Simulation summary

Crystal, Symmetry, Case, Method, Remark, Result
all-amorphous HfO2-on-InGaZnO4 stack, -, "O atom (bonded to 2 Zn at 1.87 to 2.12 Å, 1 Ga at 1.90 Å and 1 In at 2.29 Å; 4.5 Å from the defect's centre; 1.4 Å into the amorphous InGaZnO4 from the interface) at an O vacancy (charge +2; 2.4 Å into the amorphous InGaZnO4 from the interface) in a stack", PBEsol ΔSCF on HSE06 geometries, atoms' shifts narrowly missed their lab check; one small model of the interface; includes a wider rearrangement of the stack; atoms move off their sites, O 1s chemical shift relative to the same atom in the absence of the defect 0.76 eV; contribution of initial-state effects to the oxygen 1s XPS shift compared with the same atom without the defect 0.87 eV; final-state component of the O 1s CLS vs. the same atom in the defect-free cell -0.11 eV
"a-InGaZnO4 (low density, 4.75 g/cc)", -, "O atom (neighbours Ga at 1.80 Å (which has 4 O), Ga at 1.86 Å (4 O), Ga at 2.27 Å (4 O); 2.59 Å from the defect) at an O vacancy (charge 0; the missing O was bonded to 2 In and 1 Ga; nearest metals Ga at 1.4 Å, In at 2.0 Å, In at 2.0 Å, Ga at 3.1 Å and Zn at 3.1 Å)", HSE06 ΔSCF on r2SCAN geometries, not checked against measurements; a learned potential made the glass, O 1s BE shift vs. mean O BE of the defect-free film -0.16 eV
all-amorphous ZrO2-on-Al2O3 stack, -, O atom (bonded to 2 Al at 1.74 Å and 1 Zr at 2.50 Å; 1.7 Å from the defect's centre; 1.8 Å into the amorphous Al2O3 from the interface) at an O vacancy (charge +2; 3.0 Å into the amorphous Al2O3 from the interface) in a stack, PBEsol ΔSCF on HSE06 geometries, atoms' shifts narrowly missed their lab check; one small model of the interface; includes a wider rearrangement of the stack, O 1s chemical shift relative to the same atom in the absence of the defect 0.33 eV; contribution of initial-state effects to the oxygen 1s XPS shift compared with the same atom without the defect 0.43 eV; final-state component of the O 1s CLS vs. the same atom in the defect-free cell -0.10 eV
monoclinic hafnium(IV) oxide, No. 14, "interstitial H complexed with Hf-site Ba (H_i–Ba_Hf), charge -1, atom: O with 1 H at 0.98 Å, 2 Hf at 2.16 to 2.20 Å, 1 O at 2.56 Å and 1 Ba at 2.61 Å, 1.0 Å from the defect", HSE06 ΔSCF on r2SCAN geometries, such values missed their lab check, O 1s binding energy shift with respect to the corresponding site in the pristine bulk 1.57 eV; O 1s core-level shift with respect to the site-averaged pristine bulk value 1.32 eV
W(110) (clean surface), -, "O atom (bonded to 3 W of the surface) of the adsorbed product of the step OH* → O* + H* (earlier: OH is adsorbed alone), adsorbate coverage of 0.88 per nm²", r2SCAN ΔSCF on r2SCAN+rVV10 geometries, not checked against measurements; the product may have lower forms, "O 1s BE shift from O with 2 bonded H neighbors in H2O vapor (WF of the adsorbate-free surface added) -4.50 eV; initial-state O 1s binding energy shift (vs. O bound to 2 H in gaseous H2O, work function of the adsorbate-free surface added) 1.45 eV; final-state (FS) term of the O 1s CLS (ref. O bound to 2 H in H2O gas, adsorbate-free surface WF added) -5.95 eV"
amorphous indium gallium zinc oxide with an atomic ratio of In:Ga:Zn = 5:1:6, -, "O atom (neighbours Zn at 1.94 Å (which has 3 O), Zn at 1.98 Å (4 O), Zn at 1.98 Å (4 O), In at 2.16 Å (5 O); 3.17 Å from the defect) at an O vacancy (charge +2; the missing O was bonded to 1 In and 2 Zn; nearest metals In at 2.2 Å, Zn at 2.7 Å, Zn at 2.8 Å, Zn at 2.8 Å and Zn at 3.0 Å)", HSE06 ΔSCF on r2SCAN geometries, "not checked against measurements; a learned potential made the glass; includes a lasting rearrangement of the glass; without the cell's charged background, about 0.2 eV higher per unit of positive charge", O 1s BE shift vs. mean O BE of the defect-free film 0.53 eV
bare Ir(111), -, "O atom (in C10H9Co2O4; bonded to C; O-C 1.14 Å; one of 2 alike) of reacted dicobalt hexacarbonyl tert-butylacetylene (split into C10H9Co2O4 (on Ir), 2 × CO (on Ir) and H (on Ir)), coverage 0.63 per nm²", PBEsol ΔSCF on r2SCAN+rVV10 geometries, "not checked against measurements; other products may be lower; a charge-transfer final state, so the main line may lie higher", "ΔE_B(O 1s) + Φ(adsorbate-free surface), relative to gaseous Co2(CO)6(HC≡CtBu), O bonded to C -1.59 eV"
amorphous indium gallium zinc oxide with an atomic ratio of In:Ga:Zn = 4:1:1, -, "O atom (of a hydroxyl; neighbours Ga at 2.21 Å (which has 5 O), In at 2.22 Å (5 O), In at 2.32 Å (5 O); H at 0.979 Å; 0.98 Å from the defect) at an O vacancy holding two H (charge +2; as one H on metal and a hydroxyl; the missing O was bonded to 3 In; nearest metals In at 2.1 Å, In at 2.1 Å, In at 2.2 Å, In at 3.0 Å and In at 3.5 Å)", LAK ΔSCF on r2SCAN geometries, "a learned potential made the glass; the structure isn't a minimum in HSE06; without the cell's charged background, about 0.2 eV higher per unit of positive charge", O 1s BE shift vs. mean O BE of the defect-free film 2.18 eV
amorphous Ga2O3, -, "O atom (of a hydroxyl; neighbours Ga at 1.87 Å (which has 4 O), Ga at 2.22 Å (5 O); H at 0.969 Å; 0.97 Å from the defect) at interstitial H (charge +1; as a hydroxyl; nearest metals Ga at 2.4 Å, Ga at 2.7 Å, Ga at 3.1 Å, Ga at 3.3 Å and Ga at 3.3 Å)", HSE06 ΔSCF on r2SCAN geometries, "a learned potential made the glass; without the cell's charged background, about 0.2 eV higher per unit of positive charge", O 1s BE shift vs. mean O BE of the defect-free film 1.52 eV
amorphous In-Ga oxide (In:Ga = 1:1), -, "O atom (of a hydroxyl; neighbours In at 2.12 Å (which has 6 O), In at 2.12 Å (5 O), In at 2.64 Å (6 O); H at 0.972 Å; 0.97 Å from the defect) at two interstitial H from a split H2 (charge 0; as one H on metal and a hydroxyl; the metals nearest to either H are In at 1.8 Å, Ga at 2.3 Å, In at 2.7 Å, In at 2.7 Å and In at 2.8 Å)", r2SCAN ΔSCF, a learned potential made the glass, O 1s BE shift vs. mean O BE of the defect-free film 1.27 eV
amorphous Ga-Zn oxide (Ga:Zn = 1:1), -, "O atom (of a hydroxyl; neighbours Ga at 1.93 Å (which has 5 O), Zn at 1.98 Å (4 O), Zn at 2.31 Å (5 O); H at 0.972 Å; 0.97 Å from the defect) at interstitial H (charge -1; as a hydroxyl; nearest metals Zn at 2.4 Å, Ga at 2.4 Å, Zn at 2.4 Å, Zn at 2.6 Å and Ga at 3.2 Å)", r2SCAN ΔSCF, "a learned potential made the glass; metals trap two of the electrons; includes a lasting rearrangement of the glass; without the cell's charged background, about 0.2 eV higher per unit of positive charge", O 1s BE shift vs. mean O BE of the defect-free film 1.65 eV
a-SiO2 with CH3 bonded to surface Si at 4.1 groups/nm², -, "O atom (in a molecule with no bond to the surface; bonded to C and Hf) of intact adsorbed Hf(MeCp)2Me(OMe), adsorbate coverage of 0.69 per nm²", PBEsol ΔSCF on r2SCAN+rVV10 geometries, "its lab check passed, but had no case like this; one small patch, and a learned potential made the glass", ΔBE(O 1s) vs. the substrate peak -1.68 eV
amorphous HfO2 on amorphous In2O3, -, "O atom (bonded to 1 H at 1.00 Å, 1 Hf at 2.22 Å and 2 In at 2.31 to 2.35 Å; bonded to the added H; 0.7 Å into the amorphous In2O3 from the interface) at interstitial H (charge +1; 1.0 Å into the amorphous In2O3 from the interface) in a stack", PBEsol ΔSCF on HSE06 geometries, atoms' shifts narrowly missed their lab check; one small model of the interface, O 1s chemical shift relative to the same atom in the absence of the defect 1.58 eV; contribution of initial-state effects to the oxygen 1s XPS shift compared with the same atom without the defect 0.99 eV; final-state component of the O 1s CLS vs. the same atom in the defect-free cell 0.59 eV
adsorbate-free β-Si3N4(0001), -, "O atom (in C5MoO5; bonded to C, and to Si of the surface; O-C 1.27 Å, O-surface Si 1.84 Å) of reacted Mo(CO)6 (split into C5MoO5 (on N and Si) and CO (on N and Si)), adsorbate coverage of 0.67 per nm²", r2SCAN ΔSCF on r2SCAN+rVV10 geometries, "not checked against measurements; the surface is metastable, as it has a lower form; other products may be lower", shift in O 1s binding energy from O bonded to C in gaseous hexacarbonylmolybdenum -1.44 eV; initial-state part of the O 1s shift (relative to O bonded to C in gaseous hexacarbonylmolybdenum) -0.21 eV; final-state (screening) part of the O 1s shift (relative to O bonded to C in gaseous hexacarbonylmolybdenum) -1.23 eV
Si(001)–SiO2 interface, -, "O atom (bonded to 2 Si at 1.60 to 1.66 Å with an angle of 136°; 3.4 Å from the defect's centre; 0.6 Å into the Si from the interface) at a Si dangling bond (backed by three Si, a model of the Pb1 centre) with As in place of the Si (charge 0; 0.5 Å into the Si from the interface) in a stack", PBEsol ΔSCF on HSE06 geometries, atoms' shifts narrowly missed their lab check; one small model of the interface; includes this model's interface dipole, ΔE_B(O 1s) referenced to the average line position inside the a-SiO2 layer without the defect -1.44 eV; initial-state O 1s CLS vs. the mean line of the defect-free a-SiO2 interior -0.11 eV; screening contribution to the O 1s binding-energy shift with respect to the average inside the a-SiO2 without the defect -1.33 eV
amorphous Ga-Zn-O with Ga:Zn = 2:1, -, "O atom (neighbours Ga at 1.80 Å (which has 4 O), Ga at 1.89 Å (3 O), Zn at 1.93 Å (4 O); 2.68 Å from the defect) at interstitial H (charge -1; as H on metal; nearest metals Ga at 1.6 Å, Ga at 3.3 Å, Ga at 3.4 Å, Ga at 3.5 Å and Ga at 3.5 Å)", HSE06 ΔSCF on r2SCAN geometries, "not checked against measurements; a learned potential made the glass; usually not the lowest form at this charge; without the cell's charged background, about 0.2 eV higher per unit of positive charge", O 1s BE shift vs. mean O BE of the defect-free film 0.08 eV
amorphous indium gallium zinc oxide with an atomic ratio of In:Ga:Zn = 10:1:1, -, "O atom (neighbours Ga at 1.92 Å (which has 3 O), In at 2.10 Å (6 O), In at 2.12 Å (6 O); 3.14 Å from the defect) at an O vacancy with one H 3.3 Å away (charge -1; as H on metal; the missing O was bonded to 2 Ga and 1 Zn; the metals nearest to the vacant site are Ga at 1.6 Å, In at 2.0 Å, Ga at 2.2 Å, Zn at 3.3 Å and In at 3.7 Å)", HSE06 ΔSCF on r2SCAN geometries, "not checked against measurements; a learned potential made the glass; it may ionize in a larger cell; metals trap two of the electrons, and in HSE06 such forms are almost never as stable as charge +1; includes a lasting rearrangement of the glass; without the cell's charged background, about 0.2 eV higher per unit of positive charge", O 1s BE shift vs. mean O BE of the defect-free film -0.42 eV
bare InP(110), -, "O atom (bonded to O, and to In of the surface) of intact adsorbed O2, coverage 0.68 per nm²", PBEsol ΔSCF on r2SCAN+rVV10 geometries, "not checked against measurements; a bond of the surface opens; less sure, as electrons probably drifted into a level that the hole pulls down", O 1s CLS relative to O coordinated to 2 H in an isolated H2O molecule -4.03 eV
Al2O3 on Si(001), -, O atom (bonded to 2 Si at 1.65 to 1.67 Å with an angle of 146°; 2.0 Å from the defect's centre; 0.1 Å into the Si from the interface) at a Si dangling bond (backed by two Si and one O) with added F (charge 0; 0.2 Å into the Si from the interface) in a stack, r2SCAN ΔSCF on HSE06 geometries, atoms' shifts narrowly missed their lab check; one small model of the interface, O 1s chemical shift relative to the same atom in the absence of the defect 0.22 eV
tetragonal HfSiO4 (hafnium(IV) silicate), No. 141, "Si-site P complexed with Hf-site La (PSi–LaHf), charge 0, atom: O with 1 P at 1.55 Å and 2 Hf at 2.20 to 2.30 Å, 1.5 Å from the defect", r2SCAN ΔSCF, such values missed their lab check, O 1s core-level shift relative to the perfect crystal 1.09 eV; O 1s initial-state CLS vs. defect-free bulk 0.91 eV; final-state contribution to the O 1s core-level shift relative to the perfect crystal 0.18 eV
amorphous indium gallium zinc oxide with an atomic ratio of In:Ga:Zn = 3:1:1, -, "O atom (neighbours In at 2.08 Å (which has 5 O), In at 2.22 Å (6 O), In at 2.44 Å (5 O), In at 2.52 Å (5 O); 3.9 Å from the defect) at an O vacancy holding two H (charge 0; as two H on metals; the missing O was bonded to 3 In and 1 Zn; nearest metals In at 2.1 Å, In at 2.1 Å, Zn at 2.3 Å, In at 2.5 Å and Zn at 2.9 Å)", r2SCAN ΔSCF, not checked against measurements; a learned potential made the glass, O 1s BE shift vs. mean O BE of the defect-free film -0.58 eV
amorphous indium gallium zinc oxide with an atomic ratio of In:Ga:Zn = 1:4:1, -, "O atom (neighbours Ga at 1.93 Å (which has 3 O), Ga at 1.93 Å (4 O), Zn at 1.96 Å (4 O), In at 2.53 Å (6 O); 2.78 Å from the defect) at an O vacancy holding one H (charge +1; as H on metal; the missing O was bonded to 1 In, 2 Ga and 1 Zn; nearest metals Ga at 1.8 Å, In at 2.3 Å, Ga at 2.8 Å, Zn at 2.9 Å and Zn at 3.2 Å)", LAK ΔSCF on r2SCAN geometries, "not checked against measurements; a learned potential made the glass; without the cell's charged background, about 0.2 eV higher per unit of positive charge", O 1s BE shift vs. mean O BE of the defect-free film 0.82 eV
amorphous In-Zn-O with In:Zn = 1:2, -, "O atom (neighbours Zn at 1.92 Å (which has 4 O), In at 2.08 Å (4 O), In at 2.15 Å (5 O), Zn at 2.19 Å (5 O); 3.19 Å from the defect) at interstitial H (charge -1; as H on metal; nearest metals In at 1.8 Å, Zn at 1.9 Å, Zn at 2.1 Å, In at 2.9 Å and In at 2.9 Å)", HSE06 ΔSCF on r2SCAN geometries, "not checked against measurements; a learned potential made the glass; usually not the lowest form at this charge; without the cell's charged background, about 0.2 eV higher per unit of positive charge", O 1s BE shift vs. mean O BE of the defect-free film 0.00 eV
SiO2/4H-SiC(1-100) interface, -, O atom (bonded to 2 Si at 1.60 to 1.61 Å with an angle of 148°; 4.8 Å from the defect's centre; 2.5 Å into the amorphous SiO2 from the interface) at an O vacancy (charge 0; 5.4 Å into the amorphous SiO2 from the interface) in a stack, r2SCAN ΔSCF on HSE06 geometries, atoms' shifts narrowly missed their lab check; one small model of the interface, O 1s chemical shift relative to the same atom in the absence of the defect -0.06 eV
amorphous indium gallium zinc oxide with an atomic ratio of In:Ga:Zn = 1:2:1, -, "O atom (neighbours Ga at 1.75 Å (which has 3 O), Zn at 1.98 Å (4 O), In at 2.25 Å (6 O); 3.41 Å from the defect) at an O vacancy (charge +2; the missing O was bonded to 2 In and 1 Ga; nearest metals Ga at 2.4 Å, In at 2.4 Å, In at 2.4 Å, Zn at 3.0 Å and In at 3.6 Å)", r2SCAN ΔSCF, "not checked against measurements; a learned potential made the glass; without the cell's charged background, about 0.2 eV higher per unit of positive charge", O 1s BE shift vs. mean O BE of the defect-free film 0.47 eV
all-amorphous SiO2-on-InGaZnO4 stack, -, "O atom (bonded to 1 O at 1.46 Å, 1 Zn at 2.13 Å, 1 Ga at 2.25 Å and 1 In at 2.35 Å; bonded to the added O; 3.3 Å into the amorphous InGaZnO4 from the interface) at interstitial O (charge 0; 3.2 Å into the amorphous InGaZnO4 from the interface) in a stack", r2SCAN ΔSCF on HSE06 geometries, atoms' shifts narrowly missed their lab check; one small model of the interface; includes a wider rearrangement of the stack, O 1s chemical shift relative to the same atom in the absence of the defect 1.62 eV
all-amorphous ZrO2-on-SiO2 stack, -, O atom (bonded to 3 Zr at 2.00 to 2.39 Å; 1.6 Å from the defect's centre; 2.0 Å into the amorphous ZrO2 from the interface) at an O vacancy (charge +1; spin moment 1 μB; 2.8 Å into the amorphous ZrO2 from the interface) in a stack, r2SCAN ΔSCF on HSE06 geometries, atoms' shifts narrowly missed their lab check; one small model of the interface; the mean of any spin-split line; includes a wider rearrangement of the stack; atoms move off their sites, ΔE_B(O 1s) referenced to the average line position inside the a-ZrO2 layer without the defect -0.17 eV
TiN(001)/amorphous ZrO2/TiN(001) with an excess of 5.2 O atoms nm⁻², -, added O atom (bonded to 6 Ti at 2.19 to 2.21 Å; 4.3 Å into the electrode from the electrode's outer plane) at O on N's site (4.3 Å into the electrode from the electrode's outer plane) in a stack, LAK ΔSCF on r2SCAN geometries, atoms' shifts narrowly missed their lab check; one small model of the interface; the shift's zero is unsure by a few tenths of an eV; includes this model's interface dipole, O 1s core-level shift relative to the mean binding energy 3 to 5.5 Å from the metal in defect-free amorphous ZrO2 1.62 eV
amorphous In-Zn-O with In:Zn = 2:1, -, O atom (of those within 4 Å) whose 1s level changes most at an O vacancy holding one H (charge -1; with two electrons trapped on metals), r2SCAN ΔSCF, "not checked against measurements; a learned potential made the glass; without the cell's charged background, about 0.2 eV higher per unit of positive charge; most sites may ionize in a larger cell; some sites aren't minima in HSE06; some sites include a lasting rearrangement of the glass; most sites are probably less stable than at charge +1", ΔE_B(O 1s) relative to the O average in the defect-free film (mean of the 5 sites coordinated to 4 In) -0.01 eV
monoclinic zirconium(IV) oxide, No. 14, "O vacancy complexed with Zr-site Hf (VO–HfZr), charge +2, on the O site with 3 Zr at 2.05 to 2.16 Å, atom: O with 3 Zr at 2.10 to 2.42 Å and 1 Hf at 2.13 Å, 2.1 Å from the defect", PBEsol ΔSCF on r2SCAN geometries, such values missed their lab check, O 1s binding energy shift with respect to the corresponding site in the pristine bulk 0.75 eV; O 1s core-level shift with respect to the site-averaged pristine bulk value 0.97 eV
hexagonal lanthanum sesquioxide, No. 164, "La-site Si complexed with La-site Al (SiLa–AlLa), charge -1, atom: O with 1 Si at 1.72 Å and 3 La at 2.54 to 2.80 Å, 1.7 Å from the defect", r2SCAN ΔSCF, such values missed their lab check, O 1s binding energy shift with respect to the corresponding site in the pristine bulk 0.62 eV; O 1s core-level shift with respect to the site-averaged pristine bulk value 0.75 eV; initial-state contribution to the O 1s core-level shift relative to the same site in the perfect crystal 0.37 eV; final-state contribution to the O 1s core-level shift relative to the same site in the perfect crystal 0.25 eV
HfO2 on Si(001), -, O atom (bonded to 3 Hf at 2.02 to 2.08 Å; 2.7 Å from the defect's centre; 3.5 Å into the amorphous HfO2 from the interface) at an O vacancy (charge +2; 5.3 Å into the amorphous HfO2 from the interface) in a stack, HSE06 ΔSCF, atoms' shifts narrowly missed their lab check; one small model of the interface; includes a wider rearrangement of the stack; atoms move off their sites; the defect has rebonded away from its first site; not converged with the cell's size, ΔE_B(O 1s) referenced to the average line position inside the a-HfO2 layer without the defect 0.49 eV